Computed values

Calculations on the (010) facet of monoclinic Ga₂InP₂Sb [#8] (4.1-Å-thick slab) with r2SCAN+D4+SOC yield a conduction band minimum below the vacuum level of 3.56 eV.